formula & case & functional & remark & result \\
\hline
a-In-Zn-O (cation ratio In:Zn = 2:1) & O atom (of those within 4 Å) whose 1s level changes most at an O vacancy holding two H (charge 0) & HSE06 on r2SCAN geometries & such values missed their lab check; a learned potential made the glass; some sites aren't minima in HSE06; some sites include a lasting rearrangement of the glass & 8-site mean of the magnitude of C_Q = eQV_zz/h for O-17 3.51 MHz; min abs(C_Q) of ¹⁷O over 8 sites 1.87 MHz; maximum magnitude of the ¹⁷O quadrupolar coupling constant C_Q over 8 sites 5.58 MHz; 1σ width of the distribution of oxygen-17 quadrupolar coupling (C_Q) magnitudes over 8 sites 1.40 MHz \\
a-In-Ga-O (cation ratio In:Ga = 1:2) & O atom (of those within 4 Å) whose 1s level changes most at interstitial H (charge -1) & HSE06 on r2SCAN geometries & such values missed their lab check; a learned potential made the glass; some sites include a lasting rearrangement of the glass; most sites probably have a lower form & 32-site mean of the magnitude of C_Q = eQV_zz/h for O-17 4.49 MHz; min abs(C_Q) of ¹⁷O over 32 sites 1.74 MHz; maximum magnitude of the ¹⁷O quadrupolar coupling constant C_Q over 32 sites 6.60 MHz; 1σ width of the distribution of oxygen-17 quadrupolar coupling (C_Q) magnitudes over 32 sites 1.47 MHz; mean magnitude of the nuclear quadrupole coupling constant C_Q of ¹⁷O over the 3 sites bonded to 3 Ga 5.55 MHz; ¹⁷O C_Q magnitude (mean of the 6 sites with 2 In and 1 Ga neighbors) 5.20 MHz \\
low-density amorphous InGaZnO4 (5.24 g/cm³) & O atom (of those within 4 Å) whose 1s level changes most at an O vacancy holding one H (charge -1; with two electrons trapped on metals) & LAK on r2SCAN geometries & such values missed their lab check; a learned potential made the glass; some sites may ionize in a larger cell; some sites include a lasting rearrangement of the glass; most sites are probably less stable than at charge +1 & ¹⁷O C_Q magnitude (mean of the 4 sites with 2 In and 1 Ga neighbors) 4.71 MHz; ¹⁷O C_Q magnitude (mean of the 4 sites with 2 In and 2 Zn neighbors) 2.33 MHz; magnitude of the ¹⁷O quadrupole coupling constant C_Q (e²qQ/h), mean of 5 sites bonded to 1 In, 1 Ga and 1 Zn 4.39 MHz \\
a-Ga-Zn-O (cation ratio Ga:Zn = 1:1) & O atom (of those within 4 Å) whose 1s level changes most at an O vacancy (charge 0) & LAK on r2SCAN geometries & such values missed their lab check; a learned potential made the glass; some sites include a lasting rearrangement of the glass & 32-site mean of the magnitude of C_Q = eQV_zz/h for O-17 3.99 MHz; min abs(C_Q) of ¹⁷O over 32 sites 1.44 MHz; maximum magnitude of the ¹⁷O quadrupolar coupling constant C_Q over 32 sites 5.97 MHz; 1σ width of the distribution of oxygen-17 quadrupolar coupling (C_Q) magnitudes over 32 sites 1.35 MHz; ¹⁷O C_Q magnitude (mean of the 10 sites with 2 Ga and 1 Zn neighbors) 4.78 MHz; ¹⁷O C_Q magnitude (mean of the 6 sites with 2 Ga and 2 Zn neighbors) 2.23 MHz \\
amorphous In-Ga-Zn oxide (In:Ga:Zn = 3:1:1) & O atom (of those within 4 Å) whose 1s level changes most at an O vacancy (charge +2) & LAK on r2SCAN geometries & such values missed their lab check; a learned potential made the glass; some sites aren't minima in HSE06; some sites include a lasting rearrangement of the glass & mean magnitude of the nuclear quadrupole coupling constant C_Q of ¹⁷O over the 4 sites bonded to 3 In 5.16 MHz; mean magnitude of the nuclear quadrupole coupling constant C_Q of ¹⁷O over the 4 sites bonded to 4 In 2.52 MHz; magnitude of the ¹⁷O quadrupole coupling constant C_Q (e²qQ/h), mean of 5 sites bonded to 1 In, 1 Ga and 1 Zn 3.86 MHz \\
amorphous Ga-Zn oxide (Ga:Zn = 2:1) & O atom (of those within 4 Å) whose 1s level changes most at interstitial H (charge -1) & LAK on r2SCAN geometries & such values missed their lab check; a learned potential made the glass; some sites include a lasting rearrangement of the glass; most sites probably have a lower form & mean magnitude of the nuclear quadrupole coupling constant C_Q of ¹⁷O over the 7 sites bonded to 3 Ga 4.95 MHz; ¹⁷O C_Q magnitude (mean of the 4 sites with 1 Ga and 2 Zn neighbors) 4.23 MHz \\
a-In-Zn-O (cation ratio In:Zn = 1:5) & O atom (of those within 4 Å) whose 1s level changes most at an O vacancy (charge +2) & HSE06 on r2SCAN geometries & such values missed their lab check; a learned potential made the glass; some sites aren't minima in HSE06; some sites include a lasting rearrangement of the glass & 25-site mean of the magnitude of C_Q = eQV_zz/h for O-17 2.63 MHz; min abs(C_Q) of ¹⁷O over 25 sites 1.40 MHz; maximum magnitude of the ¹⁷O quadrupolar coupling constant C_Q over 25 sites 6.19 MHz; 1σ width of the distribution of oxygen-17 quadrupolar coupling (C_Q) magnitudes over 25 sites 1.14 MHz; ¹⁷O C_Q magnitude (mean of the 3 sites with 2 In and 2 Zn neighbors) 3.15 MHz; ¹⁷O C_Q magnitude (mean of the 11 sites with 1 In and 3 Zn neighbors) 2.67 MHz \\
a-Ga-Zn-O (cation ratio Ga:Zn = 1:5) & O atom (of those within 4 Å) whose 1s level changes most at an O vacancy holding one H (charge -1; with two electrons trapped on metals) & HSE06 on r2SCAN geometries & such values missed their lab check; a learned potential made the glass; some sites may ionize in a larger cell; some sites aren't minima in HSE06; most sites are probably less stable than at charge +1 & 25-site mean of the magnitude of C_Q = eQV_zz/h for O-17 3.19 MHz; min abs(C_Q) of ¹⁷O over 25 sites 1.09 MHz; maximum magnitude of the ¹⁷O quadrupolar coupling constant C_Q over 25 sites 5.77 MHz; 1σ width of the distribution of oxygen-17 quadrupolar coupling (C_Q) magnitudes over 25 sites 1.26 MHz; ¹⁷O C_Q magnitude (mean of the 3 sites with 1 Ga and 2 Zn neighbors) 4.41 MHz; ¹⁷O C_Q magnitude (mean of the 9 sites with 1 Ga and 3 Zn neighbors) 2.85 MHz \\